| Compound | Space group | Case | Method | Remark | Result |
|---|---|---|---|---|---|
| the gas-phase ion-pair formation e⁻ + Mo(CO)5(py) → Mo(CO)5⁻ + pyridine⁺ + e⁻ | - | py: pyridine | PBE0-D3(BJ)//ωB97X-D3(BJ) | not checked against measurements | minimum energy thermochemically required for the reaction at 0 K 8.35 eV |
| SiCl₃I(ads) on the mixed Ni–Si termination of NiSi(010) (unit cell edges b < a < c) | - | - | r²SCAN+rVV10//rev-vdW-DF2 | the same calculation in rev-vdW-DF2 missed its lab check on binding energies | harmonic free energy of adsorption at 10 Pa and 200 °C 0.59 eV; harmonic free energy of adsorption at 10 Pa and 300 °C 0.85 eV; harmonic free energy of adsorption at 10 Pa and 400 °C 1.09 eV |
| O(2×1)/Mo(110) with threefold-hollow adsorption at θ_O = 0.5 | - | surface Mo atom (bonded to O and 10 Mo, and to O of the adsorbate; 1.1 Å below the adsorbate-free surface's top heavy atom; one of 2 alike) beside intact adsorbed Si(OEt)4, areal coverage of 0.89 per square nanometer | r²SCAN on r²SCAN+rVV10 geometries | at best metastable, as a reacted form is lower | Q_Bader of Mo (ground state) 0.47 e; final-state partial charge on Mo from Bader analysis, including the charge of the core hole 0.04 e |
| sinoite (Si₂N₂O) | - | (B(Si) + P(Si)) complex, charge -1, spin 1/2, about C1 symmetry, nucleus: N with 1 P at 1.73 Å and 2 Si at 1.73 to 1.74 Å, 1.73 Å from the atom with the most spin | HSE06 | this charge is never the stable one | principal component of A(¹⁴N) with the smallest absolute value 44.3 MHz; ¹⁴N principal hyperfine coupling constant (middle by magnitude) 44.5 MHz; largest-magnitude principal value of the ¹⁴N hyperfine tensor 52.8 MHz; core polarisation term of the ¹⁴N isotropic HFCC -1.66 MHz |
| m-ZrO₂ | - | interstitial vanadium diffusion, path: the lowest for long-range travel along one line, charge +2 | r²SCAN | a rival form or path lies close; the supercell may bias an open shell's anisotropy; not checked against measurements | strain derivative of the migration barrier for biaxial strain in the (001) plane (tensile positive) -97 meV/%; slope of the hopping barrier versus tensile strain for uniaxial loading along [100] -102 meV/% |
| clean Ge(100)-p(2×2) with buckled dimers | - | surface Ge atom (bonded to 3 Ge, and to O of the adsorbate; 0.7 Å below the adsorbate-free surface's top heavy atom) beside intact adsorbed AlMe2(OiPr), areal coverage of 0.78 per square nanometer | r²SCAN ΔSCF on r²SCAN+rVV10 geometries | its lab check passed, but had no case like this; a 3p hole stands in for the 3d one | Ge 3d5/2 core ionization energy (relative to the vacuum level of the surface with no adsorbate, calibrated using one experimental peak) 34.17 eV; Ge 3d5/2 binding energy shift relative to the substrate peak 0.37 eV; initial-state Ge 3d5/2 chemical shift referenced to the substrate signal 0.19 eV; Ge 3d5/2 core-level shift from the substrate line (final-state part only) 0.18 eV |
| AlF₃ | - | struck F lattice atom, α-AlF₃, CN = 2 (Al), 176 atoms, 0 K, knock-on ~3° from [11-20], 39° from the closest bond, miss distance 0.2 Å to the F atom 4.8 Å in front, one MD run with 22.6 eV PKA energy | PBEsol on r²SCAN geometries | not checked against measurements | trajectory's peak potential energy above that of the defect-free crystal 17.07 eV |
| free-standing 6-cation-layer film of hexagonal P-3m1 La₂O₃ with (0001) faces | - | indexed on a 3.9 × 3.9 × 6.1 Å cell, 2×2 cell, bare, doped with 1 Hf for La and 1 N for O per 53 Å² cell, dopants in the outermost cation layer | one-shot HSE06 on r²SCAN+rVV10 orbitals and geometries | the same calculation in r2SCAN+rVV10 missed its lab check; includes a lasting rearrangement of the host | segregation energy from the film's middle (negative if favorable) -1.135 eV per Hf |
| 8-formula-unit CaTiO₃ perovskite supercell with 4 Na substituted for Ca and 4 Nb for Ti | - | single SQS, zero stress, space group P1, pseudocubic axes with a ≤ b ≤ c | r²SCAN+rVV10 | not checked against measurements; the perovskite cell's tilts and polarity may come from its cation order | avg. ∠M–X–M (X = anion linking MX₆ octahedra) 154.3 °; maximum lattice angle deviation from 90° 1.0 ° |
| 3R-MoS₂ | - | Arᵢ | r²SCAN+rVV10 | - | Bader charge of the Ar atom in charge state 0 -0.01 e |
| alpha-quartz SiO₂ | P3₂21 | Irᵢ, charge +2, spin 1/2, about C1 symmetry, nucleus: Ir with 5 O at 2.01 to 2.47 Å, part of the defect and with the most spin | HSE06 | - | integrated spin magnetization in the atom's Voronoi volume 0.853 electrons; atomic s spin population ρ_s (PAW sphere) 0.214 electrons; PAW-sphere p spin population of the atom 0.004 electrons; d-orbital spin population in the atom's PAW sphere 0.747 electrons |
| 4H-SiC | - | B-on-Si substitution adjacent to a vanadium-on-Si substitution, 4H polytype, charge 0, on the Si site with 4 C at 1.89 to 1.90 Å and the Si site with 4 C at 1.88 to 1.89 Å, atom: V with 4 C at 1.90 to 1.96 Å, part of the defect | r²SCAN | - | QTAIM atomic charge of V in the ground state 1.63 e |